| Compound | Space group | Theory | Result |
|---|---|---|---|
| TaW2Nb | Pmmm | GGA-PBE | theoretical Eg 0.00 eV |
| VCoSi | F-43m | GGA-PBE | electron effective mass 0.33 m_e |
| wurtzite BP | P63mc | GLLB-SC | hole conductivity effective mass (directional harmonic mean) 0.367 m_e |
| W2NbCN2 | P3m1 | GGA-PBE | volume per atom 10.6 Å³/atom |